Ti2RhCu2Ge2Si2 (#62)
functional: r²SCAN
net spin moment: 0.00 μB/atom

Cs6BeGe8 (#42)
functional: HSE
volume per atom: 36.4 A^3/atom

NaCdBi (F-43m)
functional: vdW-DF-cx
net spin moment: 0.00 μB/atom

La2AlO4 (#139)
functional: r²SCAN
shear modulus of elasticity: 93.1 GPa
Young's modulus (Y): 238 GPa

Fe3Ru4Ga (#229)
functional: r²SCAN
ΔHf: -0.08 eV per atom

YMn2GaZr2N6 (#8)
functional: r²SCAN
max. AM spin splitting: 0.24 eV
average AM spin splitting: 0.045 eV
E(lowest non-altermagnetic order) − E(lowest altermagnetic order): 13.7 meV per magnetic atom

cobalt disulfide (#164), double counting: fixed, kelvin: 600
functional: PBEsol+DMFT at 600 K with a fixed double counting
magnetic-ion contribution to the states at the poorer edge of the DMFT gap (0 if there is no gap or a wide band sets it): 0.00 %

Hg3AsS4Cl (#186)
functional: HSE
calculated Eg^dir: 2.73 eV